Calculated properties

Formula; Theory; Remark; Topmost occupied level with respect to the bulk VBM [eV]; E_LUL − E_CBM,bulk [eV]
the Σ9 (114)[1-10] symmetric tilt grain boundary in diamond-cubic Si; DFT-r2SCAN; "from thin grains and few k-points, so it can be tenths of an eV off; a lower structure may exist; may depend on the cell's size"; -0.22; 0.17